Simulation summary

| compound | functional | remark | result |
|---|---|---|---|
| Bi(0001)/N-terminated tungsten carbide-structured TaN(0001) | r2SCAN+rVV10 | - | interface separation energy 0.800 J m⁻²; adhesion energy Wad (capped at twice the metal's surface energy) 0.622 J m⁻²; Young contact angle θY 0 degrees; equilibrium interface separation deq 2.22 Å |
| bilayer with MoTe2 on top of ZnPS3 | r2SCAN+rVV10 with HSE06 band edges | this method failed a lab check: barrier for holes | valence band lineup (ZnPS3 measured from MoTe2) -1.69 eV |
| InP–InAlP (87.5% In) heterointerface grown on InP(001) | HSE06+SOC | - | conduction band lineup (In0.875Al0.125P measured from InP) 0.167 eV; valence band lineup (InP measured from In0.875Al0.125P) 0.0215 eV; calculated band gap of InP 1.38 eV; calculated band gap of In0.875Al0.125P 1.57 eV |
| P-6m2 NbN(10-10) on P-42m AgIn5Se8(001) | r2SCAN+rVV10 | this method failed a lab check: work of separation | work of separation per unit area 0.458 J m⁻² |